DFT results

According to r2SCAN with half a core hole, the O atom (of those within 4 Å) whose 1s level changes most at an O vacancy (charge 0) in a-In-Zn-O (cation ratio In:Zn = 1:3) (remark: such values missed their lab check; a learned potential made the glass; most sites may ionize in a larger cell; some sites aren't minima in HSE06; some sites include a lasting rearrangement of the glass) has an O K-edge NEXAFS centroid shift scatter (1σ, N = 16 sites) of 0.15 eV, a shift in the centre of gravity of the O K-edge absorption with respect to the same atom in the absence of the defect, mean across the 3 sites with 3 In and 1 Zn bonded neighbours of -0.12 eV, a shift in the centre of gravity of the O K-edge absorption with respect to the same atom in the absence of the defect, mean across the 8 sites with 1 In and 3 Zn bonded neighbours of -0.11 eV and a shift of the centroid of the O K-edge absorption (relative to the same atom without the defect, mean over the 3 sites where it's bonded to 4 Zn) of -0.06 eV.
According to B2GP-PLYP-D3(BJ)//ωB97X-D3(BJ), ion-pair production in the gas phase (e + Mg(OH)2 → Mg(OH)⁺ + OH⁻ + e) (remark: not checked against measurements) has a thermochemical threshold at 0 K of 10.35 eV.
At the DFT (r2SCAN) level, O_i near the a-HfO2/a-SiO2 interface (0.3 Å inside a-HfO2 from interface 2, coordinated by 2 O (q = +2) or by 1 Hf and 1 Si (q = -2), E_F = E_V of a-HfO2, O2 molecule reference) (remark: one site in one model; the defect moves or rebonds away from this site; not checked against measurements) shows an E^f (q = -1) of 2.43 eV.
According to transition-state theory on r2SCAN+rVV10, the etch step (*O)2SiF(OH) + HCl(g) → (*O)2SiClF + H2O(g) (HCl replacing OH) on (0001)-oriented α-quartz (SiO2) with 9.7 × 10¹⁴ geminal surface hydroxyls per cm² (1.44 nm² slab model) (remark: this method missed its lab check on barriers) has a log10(r/s⁻¹) for barrier crossing per vacant site from the gas at 1 Torr and 25 °C of -13.6, a log10(r/s⁻¹) for barrier crossing per vacant site from the gas at 1 Torr and 250 °C of -7.0, a log10(r/s⁻¹) for barrier crossing per vacant site from the gas at 1 Torr and 600 °C of -3.4, a log10(k/s⁻¹) for barrier crossing from the adsorbed state at 25 °C of -8.3, a log10(k/s⁻¹) for barrier crossing from the adsorbed state at 250 °C of 0.2 and a log10(k/s⁻¹) for barrier crossing from the adsorbed state at 600 °C of 4.7.
According to HSE06 on r2SCAN geometries, an O atom (bonded to 4 In; 2.54 Å from the defect) at an O vacancy holding two H (charge +2; as one H on metal and a hydroxyl; the missing O was bonded to 3 In and 1 Zn; nearest metals In at 2.0 Å, In at 2.5 Å, In at 2.6 Å, Zn at 2.6 Å and In at 3.6 Å) in amorphous phase of In-Ga-Zn-O with 5:1:3 cation stoichiometry (remark: such values missed their lab check; a learned potential made the glass) has a ¹⁷O quadrupolar coupling constant C_Q of 3.45 MHz.
At the ωB97M-V//ωB97X-D3(BJ) level, gaseous AsCl2Br (name: bromodichloroarsine) (remark: not checked against measurements) shows an adiabatic ionisation energy of 10.14 eV, a vertical electron affinity of 0.33 eV, an adiabatic EA of 1.88 eV and an anion vertical detachment energy of 3.97 eV.
At the r2SCAN+rVV10 level, one Cl2 molecule on free-standing monolayer h-BN with a ten-atom hole (two fused rings) whose 8 rim atoms each carry one H (the relaxed defect's two sides differ, and one is called the upper, in its physisorption well on the upper side) (remark: the molecule can also react with the sheet) shows a Cl-Cl bond length in the molecule of 2.026 Å, a greatest distance by which a membrane atom is displaced of 0.24 angstrom and a magnetic moment from the integrated net spin density of 0.00 Bohr magnetons.
According to DFT (r2SCAN), interstitial F in amorphous In-Ga-O with an In/Ga atomic ratio of 2/1 (site occupied as fluoride at defect charge -1, F bound 1.87 Å from Ga and 2.24 Å from In, electron chemical potential at the CBM, ½F2 reference state) (remark: a learned potential made the glass; not checked against measurements; one site in one model) has a defect formation energy E^f[X^q] for q = -1 of -2.91 eV.
According to PBE0-D3(BJ) on r2SCAN+rVV10 geometries, the reaction Si-N + H2S → Si-SH + H-N of one molecule with one Si-N bond in amorphous silicon nitride with 20 at.% incorporated H (SiN:H, simulated as Si44N62H26) (mean from a sample of 3 typical bonds) (remark: barely checked against measurements; the glass is a bond-switching model; probably about 0.2 eV too low, to judge by coupled cluster on molecules; many such bonds gave no path; at some sites the attacked bond doesn't fully break; at some sites a higher saddle may lie on the way) has an activation energy relative to the molecule's lowest-energy state next to the bond of 2.02 eV.
According to DFT (PBEsol), Zn and W co-doped wurtzite AlN (6.25% and 2.08% of cation sites, respectively) (no applied stress, one SQS realization with cell contents Al44Zn3WN48) (remark: the same calculation in r2SCAN+rVV10 missed its lab check) has a k_t² of 7.9 %.
At the scalar-relativistic CCSD(T) level, a two-atom system of uncharged B and Mo in free space (lowest electronic state found, relative to the separated-atom limit) (remark: not checked against measurements) shows an interaction potential at an internuclear distance of 1.5 Å of -0.318 eV and an interaction potential at an internuclear distance of 1.6 Å of -1.336 eV.
According to RPBE on rescaled rev-vdW-DF2 geometries, substitutional As at the Nb site 4.1 Å below the Si-terminated NbSi2(10-12) surface (remark: the same calculation in rev-vdW-DF2 missed its lab check on pure metals; metastable, as a structure with a displaced host atom lies lower) has an E_subst for As replacing Nb, with μ(As) = E(AsH3, gas) − (3/2)E(H2, gas) and μ(Nb) = E(solid Nb) per atom of 3.83 eV.
At the RPBE//rev-vdW-DF2 level, the reaction C2H5* → CH3* + CH2* on Ni/Si-terminated NiSi(111) (remark: not checked against measurements) shows a reaction energy for separately adsorbed reactants and products of -0.21 eV.
At the DFT (r2SCAN) level, Pbcn-phase HfO2 with Y and Nb substituting 3.12% and 3.12% of the cations, respectively (no applied stress, one SQS realization with cell contents Hf30YNbO64) (remark: not checked against measurements) shows a pseudocubic lattice parameter, shortest axis of 4.914 angstrom, a middle pseudocubic lattice parameter of 5.225 angstrom and a longest pseudocubic lattice parameter of 5.741 angstrom.
At the PBEsol + Boltzmann transport level, NiAs-type PtPb (remark: the same calculation in r2SCAN missed its lab check) shows an electrical resistivity due to phonon scattering at 673 K, current along a of 27.4 μΩ cm, an electrical resistivity due to phonon scattering at 673 K, current along c of 57.7 μΩ cm and a phonon-limited electrical resistivity at 673 K, averaged over directions of 33.2 μΩ cm.
According to r2SCAN-D4//ωB97X-D3(BJ), gaseous Mo(CO)(PH3) (name: carbonyl(phosphine)molybdenum) (remark: the singlet is spin-contaminated, so the true gap is probably about twice this; a ground state's spin is unsure; the neutral has a lower form) has an E_el(S = 0) − E_el(S = 1) of 0.19 eV.
At the PBE0-D3(BJ)//ωB97X-D3(BJ) level, the gas-phase dissociative electron attachment e⁻ + CuCl(C2Me2) → CuCl⁻ + MeC≡CMe (C2Me2: 2-butyne) (remark: not checked against measurements) shows a thermochemical threshold at 0 K of 0.42 eV.
At the RPBE on rescaled r2SCAN geometries level, a free-standing 0.78 nm thick (111) film of IrAl (Pm-3m) (9 atomic layers, both faces Al-terminated) (remark: not checked against measurements) shows an energy per atom relative to the bulk crystal at 0 K (excess atoms referenced to Al metal) of 0.278 eV atom⁻¹ and an excess energy normalised by nominal surface area (T = 0 K, extra atoms referred to aluminum metal) of 1.26 J/m².
At the DD-r2SCAN level, V_O in HfO2 (hafnium oxide) (#29) (O site with 4 Hf ligands, mean bond length 2.18 Å, net spin moment 0 μB when the charge is +2 and 1 μB when it is +1, metastable geometry at charge +1) (remark: such values missed their lab check) shows a luminescence band width at 0 K for capture of an electron by the defect with charge +2 of 0.49 eV and a free-to-bound emission linewidth at 0 K (hole capture in charge state +1) of 0.49 eV.
According to r2SCAN+rVV10, one Kr atom in hydrogenated amorphous silicon carbide (SiC:H) with 42% H (modelled as Si40C44H60) (at one cell's bottleneck, centred 1.53 Å from the nearest atom of the undisturbed glass, closest contact Kr to H 2.46 Å, at the transition state) (remark: the glass is a bond-switching model) has a net Bader charge of the krypton atom of 0.00 e, a maximum displacement d_max of any glass atom of 2.30 angstrom and a host strain energy of 1.21 eV.
According to CCSD(T)//ωB97X-D3(BJ), the dissociative attachment process e + NH2 → H + NH⁻ in the gas phase (remark: not checked against measurements) has a thermochemical threshold at 0 K of 3.63 eV.
At the hybrid DFT (HSE06) level, missing oxygen atom in amorphous In-Ga oxide with an In-to-Ga atomic ratio of 1:1 (average over 7 sites, each O site surrounded by 3 In + 1 Ga) (remark: a learned potential made the glass; not checked against measurements; the RPA puts such levels lower in energy; some of its traps are shallow in r2SCAN, and may ionise in a larger cell) shows a (2+/0) thermodynamic transition level below the conduction band edge of -0.33 eV and a thermodynamic +2/0 transition level measured down from the CBM, both charges on a single site of -0.03 eV.
At the ωB97M-V//ωB97X-D3(BJ) level, dissociative electron attachment to gas-phase P(SH) giving SH⁻ and P (remark: not checked against measurements; a ground state's spin is unsure) shows a thermochemical threshold at 0 K of 0.52 eV.
At the DFT (PBEsol) level, the tetragonal (P42/nmc) phase of Hf0.5Zr0.5O2 doped with Pb on 6.25% of cation sites, with 3.12% of the O sites vacant for charge compensation (no applied stress, one SQS realization with cell contents Hf15Zr15Pb2O62) (remark: not checked against measurements; the tetragonal cell is distorted, and is tetragonal only on average) shows a mean high-frequency relative permittivity of 5.42.
According to DFT (r2SCAN), Sr2N (strontium subnitride) (#166) (relaxed using the r2SCAN functional) (remark: without dispersion, so weakly bound layers or chains may lie too far apart) has an average Fermi velocity of 5.20 ×10⁵ m/s.
At the ωB97M-V//ωB97X-D3(BJ) level, the gas-phase dissociation HfF2(NMe2)2⁺ → HfF2(NMe2) + NMe2⁺ (remark: not checked against measurements; a ground state's spin is unsure; the ion is taken intact, though it has a lower isomer) shows a ΔE_diss(0 K) of 5.11 eV.
At the ωB97X-D3(BJ) level, gaseous ZrO⁻ (doublet, anion of: zirconium monoxide) shows a Zr-O internuclear distance of 1.758 angstrom.
At the r2SCAN+rVV10 + transition-state theory with a kT/h prefactor level, an N dangling bond (backed by three Ga) near the interface of Al2O3 on GaN(0001) (1.1 Å into the GaN from interface 2, the N face, (000-1), of GaN against Al2O3, total charge 0, reaction: N-H + H′2 → N-H′ + HH′) (remark: one path at one site in one model; not checked against measurements) shows a log10(k_f/s⁻¹) with zero-point energy correction at 125 °C of -9.3, a log10(k_f/s⁻¹) with zero-point energy correction at 400 °C of 0.0, a log10 of the backward rate constant in s⁻¹, including ZPE correction, at 125 °C of -9.1 and a log10 of the backward rate constant in s⁻¹, including ZPE correction, at 400 °C of 0.1.
At the RPBE//rev-vdW-DF2 level, ZnI* + * → Zn* + I* on Mo(110), with * a surface site (remark: this method puts whole depositions too far uphill; a bond is so stretched that an adsorbate may be little more than its pieces) shows a reaction energy for separately adsorbed reactants and products of -0.27 eV.
According to HSE06 + a hydrogenic model with r2SCAN's band mass, As_C in 3C-silicon carbide (remark: this method missed its lab check) has a (1+/0) thermodynamic transition level above the valence band edge of 2.19 eV and a (1+/0) thermodynamic transition level below the conduction band edge of 0.04 eV. In experiments on SiC (4H, P63mc), the defect level below the conduction band is 127 meV (for As, donor, cubic site) and the defect level below the conduction band is 67 meV (for As, donor, hexagonal site, Hall effect).
At the transition-state theory on r2SCAN+rVV10 level, the reaction [C4H11O3P]* + Ru(tmm)(CO)3 → [C4H11O3P]Ru(tmm)(CO)2* + CO (Ru(tmm)(CO)3 = tricarbonyl(trimethylenemethane)ruthenium) at a full inhibitor layer of butylphosphonic acid (bound by BuPO3H2 → PC4H10O3* + ½ H2; 5.4 per nm²) on clean W(110) surface (1.48 nm² surface unit cell, gas-phase pressure of 10 Pa) (remark: not checked against measurements; from a constrained structure, not a true saddle; the final products' energy is unknown; with estimated vibrations) shows a log10 of the net rate per site in s⁻¹ at 150 °C, for this reaction in the absence of competing ones of -74.4, a log10 of the net rate per site in s⁻¹ at 250 °C, for this reaction in the absence of competing ones of -60.8 and a log10 of the net rate per site in s⁻¹ at 350 °C, for this reaction in the absence of competing ones of -51.6.
At the LAK on r2SCAN geometries level, an In atom (neighbours O at 2.09, 2.10, 2.15, 2.18 and 2.27 Å; nearest metal Ga at 3.15 Å; 2.42 Å from the defect) at an O vacancy (charge +1; the missing O was bonded to 2 In and 2 Zn; nearest metals Zn at 1.8 Å, In at 2.0 Å, Zn at 2.1 Å, In at 2.4 Å and Ga at 3.4 Å) in amorphous InGaZnO4 (cooled at 270 K/ps) (remark: not checked against measurements; a learned potential made the glass; it may ionize in a larger cell; the isotropic part lacks core polarization; this form is never the stable one in HSE06) shows a ¹¹⁵In Fermi contact hyperfine coupling of 186 MHz, a ¹¹⁵In hyperfine coupling tensor principal component (smallest in magnitude) of 181 MHz, a ¹¹⁵In hyperfine interaction along the principal axis of second-strongest coupling of 183 MHz and a ¹¹⁵In hyperfine coupling tensor principal component (largest in magnitude) of 194 MHz.